DD-RSH-CAM predicts that an O vacancy (Vac_O) in trigonal CaVAsO6 (P-31c, no. 163) (remark: further charges may be stable; By its imaginary polar vibration the perfect crystal would distort at 0 K, and these numbers are for the undistorted form) has a transition level ε(+2/+1) measured from the VBM of 2.19 eV and a transition level ε(+2/+1) measured down from the CBM of 2.20 eV.

r2SCAN+rVV10 gives cobalt aluminide (110) deposited on ζ-Fe2N-type dimolybdenum carbide (101) an ideal work of separation of 3.50 J m-2, a min(W_sep, 2γ_metal) of 3.50 J m-2 and a contact angle θ of 70 °.

r2SCAN+rVV10 with HSE06 band edges gives K on the Au site (K_Au) in orthorhombic Au2(SeO3)2(SeO4) (Cmc21, no. 36) (remark: further charges may be stable) a transition level ε(-1/-2) measured from the VBM of 1.89 eV and a transition level ε(-1/-2) measured down from the CBM of 0.78 eV.

HSE predicts that Cr on the In site (Cr_In) in cubic In3AlAs4 (P-43m, no. 215) has a transition level ε(+1/0) measured from the VBM of 0.09 eV, a transition level ε(+1/0) measured down from the CBM of 0.95 eV, a transition level ε(0/-1) measured from the VBM of 0.49 eV and a transition level ε(0/-1) measured down from the CBM of 0.54 eV.

r2SCAN with HSE06 band edges predicts that a Sn vacancy (V_Sn) in orthorhombic In2SnO5 (Cmcm, no. 63) has a transition level ε(+2/+1) measured from the VBM of 0.68 eV and a transition level ε(+2/+1) measured down from the CBM of 2.24 eV.

r2SCAN+SOC gives La2Fe5B4 (C2/m) a MAE of 0.028 meV per magnetic atom and an anisotropy field of 0.47 T.

r²SCAN predicts that hexagonal Sc6IrGe2 (P-62m, no. 189) has a V_zz(Ir) of 14.6 ×10²¹ V/m², an EFG asymmetry parameter η at the Ir site of 0.00, an absolute value of the nuclear quadrupole coupling constant of iridium of 288 MHz and a max. NQR freq. (Ir) of 144 MHz.

r2SCAN+SOC predicts that monoclinic CoRh6Pt (C2/m, no. 12) has a MAE per unit volume of 0.84 MJ/m³ and a MAE of 0.57 meV per magnetic atom.

GW (G₀W₀@r2SCAN) gives AgIn2PSe2 (I-4m2) a calculated E_g of 0.9 eV.

r²SCAN gives trigonal CaCrTeO6 (P-31c, no. 163) a paramagnetic Curie–Weiss temperature of 5.5 K.

r2SCAN+rVV10 gives monoclinic AgBiGeTe3 (P21/m, no. 11) a V_zz(Ag) of -3.01 ×10²¹ V/m², an EFG asymmetry parameter η at the Ag site of 0.45, a V_zz(Bi) of 9.77 ×10²¹ V/m², an EFG asymmetry parameter η at the Bi site of 0.45, an absolute value of the nuclear quadrupole coupling constant of bismuth of 99.7 MHz and a max. NQR freq. (Bi) of 16.3 MHz.

r2SCAN with HSE06 band edges gives F on the S site (F_S) in monoclinic Y2OS2 (P21/c, no. 14) (site 4e, (x, y, z) = (0.18, 0.63, 0.58), μ limit with the lowest defect E_form) a formation energy with the Fermi level at midgap of 0.15 eV.

r²SCAN predicts that tetragonal AgMgPO4 (I-4, no. 82) has a root-mean-square displacement of silver along the c axis at 298 K of 0.153 angstrom, an rms displacement of Ag perpendicular to c at 298 K of 0.122 angstrom, a root-mean-square displacement of magnesium along the c axis at 298 K of 0.105 angstrom, an rms displacement of Mg perpendicular to c at 298 K of 0.094 angstrom, a root-mean-square displacement of phosphorus along the c axis at 298 K of 0.094 angstrom and an rms displacement of P perpendicular to c at 298 K of 0.089 angstrom.

r2SCAN+rVV10 and r2SCAN predicts that hexagonal AlSe (P63mc, no. 186) has a Fröhlich coupling constant α for electrons of 0.500, a polaron binding energy E_pol (electron) of 21 meV and an electron polaron mass of 0.60 mₑ.

r²SCAN gives tetragonal Sc2FePt (P4/mmm, no. 123) a V_zz(Pt) of -14.8 ×10²¹ V/m² and an EFG asymmetry parameter η at the Pt site of 0.00.

r2SCAN+SOC predicts that monoclinic BaCrTeO6 (C2, no. 5) has a m_L(Cr) with the spin axis along [0.36 0.07 1] of -0.031 μ_B and a m_L(Cr) with the spin axis along [−0.06 1 −0.14] of -0.029 μ_B.